DFT results

* unsupported 5-cation-layer (111) slab cleaved from ferroelectric o-HfO$_{2}$ (Pca21), polar axis along c, each face with 1 × (2 N substituted for 3 O) per 45 Å² surface cell: r2SCAN+rVV10 (remark: not checked against measurements; includes the effect of the field from its faces' net charge) excess stress per surface in the direction of the 7.11 Å cell edge (positive values tensile) 3.55 N/m, surface excess stress per side of the slab, at right angles to the 7.11 Å cell axis (negative if compressive) 0.70 N/m, magnitude of the excess stress σ$_{xy}$ per face (x along the 7.11 Å cell edge) 0.44 N/m